formula  space group  functional  magnetic moment [Bohr magnetons per atom]
Au3Ni  #123  r²SCAN+rVV10  0.00
Zn3LuAs3  #194  HSE06  0.00
Pb2PtO4  P42/mbc  HSE06  0.00
SnCdAg2Te4  #82  HSEsol  0.00
Ta3Se2S4  #12  r²SCAN+rVV10  0.00
VTiB3  #63  r2SCAN  0.00
Y5Ni2Al3  Cmcm  r2SCAN  0.00
Ba3BiBO3  P63/mmc  r²SCAN+rVV10  0.00
Al5Cu  #123  r2SCAN  0.00
kesterite SnZnCuAgSe4  -  r²SCAN+rVV10  0.00
Co2Ge3O8  #31  r2SCAN  0.00
BiSb  #160  rev-vdW-DF2  0.00